First-principles data

Q: What does PBEsol give for CoNiGeSi in Pmn21?
A: The electronic density of states near the Fermi level (within about 0.2 eV) is 0.347 states/eV per atom.

Task: estimate the PBE result for Dy2Cr3Fe14P3 in R-3m.
Answer: lattice constant a 9.060 Å and lattice parameter c 12.93 Å